DFT results

ScAuO₂ in P6₃/mmc, hexagonal
functional: DFT-PBEsol
calculated density: 8.364 g/cm3
a-axis lattice constant: 3.221 Å